La2Rh7 [R-3m], r2SCAN structure / PBEsol + Boltzmann transport with a constant mean free path (remark: the same calculation in r2SCAN missed its lab check; so anisotropic that a polycrystal's value can lie far from the mean) / 1/(e·abs(mean RH)) at 295 K 7.11 ×10²² cm⁻³ / Hall mobility per nm of mean free path at 295 K 0.639 cm² V⁻¹ s⁻¹